TaNbCuNi [P4mm] by GGA-PBEsol → ΔE_f 0.0 eV per atom
WCu₂Ni [P4/mmm], on the lattice of WRu2Ni by HSE → N(E) within ~0.2 eV of E_F 0.345 states/eV per atom, spin polarisation of the electronic states near the Fermi level -44.24 %, largest local spin magnetic moment μ_spin 1.347 Bohr magnetons